| formula | symmetry | system | method | remark | result |
|---|---|---|---|---|---|
| gas-phase reaction MoCp2 + Si(OH)(NH2)3 → MoH(OSi(NH2)3)Cp2 | - | second reactant: a molecular model of a silanol on nitride; surface modeled: silicon nitride | ωB97X-D3(BJ) | - | transition-state entropy relative to the separated reactants at 298 K and 1 bar for the triplet pathway -199.7 J/(mol K); zero-point energy contribution to the activation enthalpy relative to the separated reactants on the triplet pathway -0.9 kJ mol⁻¹ |
| distorted-rutile NbO$_2$ | I4$_1$/a, tetragonal | interstitial Ag | r2SCAN | this charge state isn't settled | net atomic charge of Ag from Bader analysis, defect charge state +3 0.61 e |
| product adduct in the gas-phase ligand-exchange reaction of Ni(CH$_2$CHCH$_2$)$_2$ with SiCl(CH$_3$)$_3$ to give Ni(CH$_2$CHCH$_2$)Cl and Si(CH$_2$CHCH$_2$)(CH$_3$)$_3$ | - | singlet state | r²SCAN-D4//ωB97X-D3(BJ) | not checked against measurements | H − H(separated reactants) at 298 K -4.8 kJ mol⁻¹ |
| beta-Ga2O3 | C2/m | F on O's site next to Fe on Ga's site, charge +1, spin 5/2, on the O site with 3 Ga at a mean 1.91 Å and the Ga site with 6 O at a mean 2.00 Å, about C1 symmetry, nucleus: Fe with 5 O at 1.93 to 2.10 Å and 1 F at 2.19 Å, part of the defect and with the most spin | HSE06 | transition-metal guests' couplings missed their lab check; the orbital term is left out, and may be large | ⁵⁷Fe isotropic HFC constant -19.9 MHz; ⁵⁷Fe dipolar hyperfine parameter A$_{dip}$ (A∥ = A$_{iso}$ + 2A_dip) 0.15 MHz |
| MoCl$_4$* on Si-terminated Mo$_3$Si(110) precovered with 8.9 Si*/nm² | - | surface cell area 1.35 nm² | rev-vdW-DF2 | this method missed its lab check on clean surfaces | adsorbate binding energy (negative = attractive) -2.28 eV |
| α-cristobalite SiO2(101) with 4.9 single silanols per nm² | - | band of the bend of CH bonded to two C and Hf (mixed with the C-C stretch of CH bonded to two C and Hf; the 2nd highest in wavenumber of 7 such; 2 modes per cell) at the reacting site after the step O-H* + Hf(MeCp)2Me(OMe) → O-Hf(MeCp)Me(OMe)* + MeCpH, 1.6 nm² cell | rev-vdW-DF2 | such values missed their lab check in r2SCAN+rVV10; the product may have lower forms | harmonic band position averaged over modes with intensities as weights 1230 cm-1 |
| zinc-blende InP | F-43m, cubic | complex formed by a Cd substitutional on In and a Cd substitutional on In, charge -1, spin 1/2, about C2v symmetry, nucleus: Cd with 4 P at 2.54 to 2.60 Å, part of the defect, 2.6 Å from the atom with the most spin, mean of 2 alike | HSE06 | probably depends on the cell's size; the isotropic part lacks core polarization | ¹¹¹Cd isotropic hyperfine coupling constant 152 MHz; axial hyperfine parameter b of ¹¹¹Cd (defined by A∥ = a + 2b) -21.0 MHz |
| amorphous GaZnO_x (Ga/Zn = 1/1) | - | O atom (neighbours Ga at 1.88 Å (which has 4 O), Zn at 1.94 Å (4 O), Zn at 1.95 Å (4 O), Ga at 2.32 Å (5 O)), quenched structure 5, no defects, broadening of 1 eV, energy axis shifted so the ZnO peak matches experiment | r²SCAN with half a core hole | not checked against measurements; a learned potential made the glass | oxygen K-edge photoabsorption cross section at peak 1 of 3 1.30 Mb; oxygen K-edge photoabsorption cross section at peak 2 of 3 0.66 Mb; O K-edge XANES intensity at the top of peak 3 of 3 (as a cross section) 0.81 Mb |
| fluorinated wurtzite ZnO(10-10) (F coverage 11.9 nm⁻²) | - | O atom (in C5HF6O2; bonded to C, and to Zn of the surface) of reacted hexafluoroacetylacetone (enol) (split into C5HF6O2 (on Zn) and H (on O)), adsorbed at an areal density of 0.75/nm² | HSE06 ΔSCF on r²SCAN+rVV10 geometries | its lab check passed, but had no case like this; the surface is metastable, as it has a lower form; other products may be lower | E$_B$(O 1s) (adsorbate-free surface E$_{vac}$ = 0, calibrated to one experimental line) 538.35 eV; oxygen 1s core-electron binding energy shift (ΔCEBE) from the same level in the substrate 1.10 eV |
| (100)-oriented CoO with a clean surface | - | top Co atom (originally bonded to 5 O) carrying 2 Cl and 2 CO (the surface has 2 H on its O atoms), 1.42 nm² surface cell | r²SCAN+rVV10 | a state is an ion pair, not a neutral adsorbed molecule; a state may be metastable; another spin state is close in energy; its electronic state is in doubt | atoms-in-molecules (AIM) Bader charge of Co 0.93 e; total Bader charge of the ligands -1.75 e; Δz of the Co atom (positive outward) 2.62 Å; number of unbroken bonds between the Co atom and the surface 0 |
| Ga-site vacancy with H added, near the interface of SiO$_2$ on the polar faces of GaN | - | interface 1 (SiO$_2$ on Ga-polar GaN(0001)), 3.3 Å into the GaN | TASK | one site in one model; shallow levels aren't counted | equilibrium charge state with E$_F$ = E$_{VBM}$ of GaN 0.00 e; q (E$_F$ at GaN CBM) -2 e |
| Sb_5 on a bare (110)-oriented rutile TiO$_2$ substrate | - | lowest-energy structure lying parallel to the surface | r²SCAN+rVV10 | depends on the slab's thickness | shortest Sb-Sb distance in the cluster 2.67 Å; d$_{min}$ to surface O 2.02 Å; Σq_Bader over the cluster atoms 1.00 e; cluster net spin magnetic moment from Hirshfeld analysis 0.0 μ_B; cluster–support adhesion energy, E$_{adh}$ (gas-phase cluster fixed in the adsorbed geometry as reference, positive for binding) 2.52 eV |
| amorphous GaZnO_x (Ga/Zn = 5/1) | - | O atom (bonded to 3 Ga; 2.99 Å from the defect) at interstitial H (charge -1; as a hydroxyl; nearest metals Ga at 2.4 Å, Ga at 2.6 Å, Zn at 2.6 Å, Ga at 2.7 Å and Zn at 2.9 Å) | LAK on r²SCAN geometries | such values missed their lab check; a learned potential made the glass; metals trap two of the electrons; includes a lasting rearrangement of the glass | nuclear quadrupole coupling constant C_Q of ¹⁷O 5.74 MHz |
| amorphous InZnO_x (In/Zn = 5/1) | - | In atom (with a share of the trapped electrons; neighbours O at 2.13, 2.25, 2.26 and 2.40 Å; nearest metal In at 2.89 Å; 1.94 Å from the defect) at an O vacancy with one H 3.7 Å away (charge -1; as H on metal; the missing O was bonded to 3 In; the metals nearest to the vacant site are In at 1.9 Å, In at 2.0 Å, In at 2.4 Å, In at 2.7 Å and Zn at 4.0 Å) | r2SCAN | not checked against measurements; a learned potential made the glass; the structure isn't a minimum in HSE06; it may ionize in a larger cell; metals trap two of the electrons, and in HSE06 such forms are almost never as stable as charge +1; without the cell's charged background, about 0.2 eV higher per unit of positive charge; with the core hole its sign may differ | initial-state indium 1s core-electron binding energy minus its mean value in the film without defects 0.34 eV; change in the atom's initial-state In 1s binding energy on introducing the defect 0.33 eV |
| hexagonal VN | P-6m2, hexagonal | Au substitutional on N | r2SCAN | - | q$_{Bader}$(Au) -0.70 e; Au magnetic moment 0 μ_B; relaxation volume ΔV$_{rel}$ 18.2 Å^3; nearest Au–V separation 2.30 Å; nearest Au–N separation 2.67 Å |
| Ir(111) (clean surface) | - | Cu atom (in C5H7CuO2; bonded to 2 O, and to 3 Ir of the surface) of the adsorbed product of the step Cu(acac)2 → Cu(acac)* + acac*, adsorbed at an areal density of 0.98/nm² | RPBE ΔSCF on r²SCAN+rVV10 geometries | its lab check passed, but had no case like this; its calibration, in a metal, may not carry over; the product may have lower forms; less sure for a transition metal in a compound | Cu 2p3/2 core-level binding energy relative to E$_F$ (calibrated against one experimental peak) 931.72 eV |